Compound  Symmetry  Method  Remark  E_f [eV per atom]
rhombohedral VHf2TaC4  No. 166  r²SCAN+SOC  doubtful: it includes the strain energy of another functional's geometry  -0.87
Mn2RuAl5  Imm2  PET-OMat-S (machine-learned potential)  -  -0.37
monoclinic Lu2Si2O7  No. 14  r²SCAN  -  -3.49
tetragonal LaRhNiAl2  No. 129  MACE-MPA-0 (machine-learned potential)  -  -0.73
monoclinic Sr2Mg2AgAu3Zn2  No. 5  GGA-PBEsol  -  -0.44
monoclinic Ru3CoNi2  No. 8  MACE-MPA-0 (machine-learned potential)  -  0.13
Zr3Pt2AuAl3  P-62m  DFT-LDA  doubtful: it includes the strain energy of another functional's geometry  -0.91
Sc4PAsBiSb  Imma  DFT-LDA  doubtful: it includes the strain energy of another functional's geometry  -1.16
TaRu3Ge2  P4/mmm  OFR2  doubtful: it includes the strain energy of another functional's geometry  -0.25
tetragonal La2Pt2In  No. 127  MS0  doubtful: it includes the strain energy of another functional's geometry  -1.08
Ni7PdCu2Ag2  P1  GGA-PBEsol  -  0.14
rhombohedral CaIn2PbBr6  No. 146  HSE  -  -1.29